Calculated properties

rev-vdW-DF2 predicts that adsorbed Rh(CH₂CHCH₂)₃ on Rh(111) with preadsorbed H at 5.1 atoms/nm² (surface cell area 1.57 nm²) has a shortest bond from adsorbate Rh to surface Rh of 2.94 Å, a shortest bond from adsorbate H to surface Rh of 1.94 Å and a Rh-H bond length within the adsorbate of 1.81 Å.